Formula & Space group & System & Method & Total magnetic moment per atom [μ_B/atom] \\
\hline
ScInCrF$_{6}$ & C2, monoclinic & (100) surface, 5.8 Å film & r2SCAN+rVV10 & 0.4 \\